1. Zn3InAlO6 in R3m, -2% biaxial strain in the (0001) plane: GGA-PBE strain energy E_s 8.045 meV atom⁻¹, average in-plane stress (tensile positive) -5.331 GPa